Computed values

silver was studied in AM05, where its B0 equals 110 GPa. Experimentally, it has a bulk modulus of 105 GPa.

Within MACE-MPA-0 (machine-learned potential), BaPd2PSb (P4mm) is found to have a B0 of 49 GPa.

CoAgAl₂ (P4/mmm) was studied in MACE-MPA-0 (machine-learned potential), where its B0 equals 140 GPa.

Within Stillinger-Weber (force field), CdZnS2 (P-4m2) (on the lattice of CdZnSe2) is found to have a B0 of 52 GPa.